[DFT (r2SCAN)] Ni₇Ge₂Si₂ (P3m1), under an applied pressure of 6 GPa: near-Fermi-level density of states (DOS, window half-width ≈ 0.4 eV) = 0.480 states/eV per atom
[DFT (LDA)] InZnScY (F-43m): near-Fermi-level density of states (DOS, window half-width ≈ 0.4 eV) = 0.724 states/eV per atom
[HSEsol] MgAgCd2Te4 (Ama2): near-Fermi-level density of states (DOS, window half-width ≈ 0.4 eV) = 0.392 states/eV per atom
[hybrid DFT (HSE06)] GeSi₉C₂ (P3m1), in the unit cell of SnSi₉C₂: near-Fermi-level density of states (DOS, window half-width ≈ 0.4 eV) = 0.066 states/eV per atom
[DFT-PBEsol] AlPt₂ (Pnma), +2.4% (010) biaxial strain: near-Fermi-level density of states (DOS, window half-width ≈ 0.4 eV) = 0.377 states/eV per atom, strain energy per atom = 13.01 meV atom⁻¹, avg. in-plane stress (+ = tension) = 5.633 GPa
[vdW-DF3-opt2] triclinic CuWO4 (P-1), at 6 GPa: near-Fermi-level density of states (DOS, window half-width ≈ 0.4 eV) = 0.565 states/eV per atom
[MGGAC] In₆AgCuNi₄ (P2/m): near-Fermi-level density of states (DOS, window half-width ≈ 0.4 eV) = 0.426 states/eV per atom
[SCAN] CuRh2Te4 (Fd-3m): near-Fermi-level density of states (DOS, window half-width ≈ 0.4 eV) = 0.358 states/eV per atom
[DFT (r2SCAN)] Nb10Pb7 (P-31m): near-Fermi-level density of states (DOS, window half-width ≈ 0.4 eV) = 0.596 states/eV per atom
[HISS] Ga₂Rh₄CrAl (P4/mmm): near-Fermi-level density of states (DOS, window half-width ≈ 0.4 eV) = 0.310 states/eV per atom, spin polarisation near the Fermi level = 2.85 %, largest atomic spin magnetic moment = 3.569 μ_B
[DFT (r2SCAN)] RuCuSi₂ (P4/mmm), in the unit cell of CuRuAl₂: near-Fermi-level density of states (DOS, window half-width ≈ 0.4 eV) = 0.411 states/eV per atom
[DFT (r2SCAN)] MoTaCr₂C₄ (Pmm2), Pmm2 chemical order, 22% hetero-pairs: near-Fermi-level density of states (DOS, window half-width ≈ 0.4 eV) = 0.493 states/eV per atom, relative energy taking the Pmm2 atomic ordering with 44% unlike-species pairs as zero = -12.99 meV atom⁻¹